Formula, Method, Remark, Base-10 logarithm of the high-pressure-limit probability of reaction per collision at 100 °C, Base-10 logarithm of the high-pressure-limit probability of reaction per collision at 200 °C, Base-10 logarithm of the high-pressure-limit probability of reaction per collision at 300 °C, Base-10 logarithm of the high-pressure-limit probability of reaction per collision at 400 °C
gas-phase formation of AlH(CH3)Cl and CH4 from AlH(CH3)2 and HCl by protonolysis, transition-state theory with Eckart tunneling on ωB97M-V//ωB97X-D3(BJ), this method missed its lab check on rates, -4.2, -4.1, -4.0, -3.9
the gas-phase oxygen transfer Ir(C2H4)Cp + N2O → IrO(C2H4)Cp + N2, transition-state theory with Eckart tunneling on ωB97M-V//ωB97X-D3(BJ), this method missed its lab check on rates; spin-contaminated, -9.7, -8.7, -8.0, -7.4